| Formula | Space group | Case | Functional | Remark | Result |
|---|---|---|---|---|---|
| ordered WGe0.5Si1.5 | Fdd2, no. 43 | - | revTPSS | - | DOS within ~0.4 eV of EF 0.151 states/eV per atom |
| SnSb2S2Te2 | R3m | P substituting for Te (3-fold site), 1 in 8 | optB88-vdW | doubtful: it includes the strain energy of another functional's geometry | energy of substitution 0.52 eV |
| Ge2Sb2Te5 | P-1 | - | PET-OMat-S (machine-learned potential) | - | volume per atom 32.1 Å^3/atom |
| lutetium(III) sulfide (Lu2S3) | R-3c, no. 167 | (0001) facet, 9.0 Å thick film | PBE | doubtful: it includes the strain energy of another functional's geometry | surface energy 0.17 J m-2 |